VMgI₄ (P2/m) was studied in DFT (PBEsol), where its maximum atom-resolved spin moment equals 2.671 Bohr magnetons.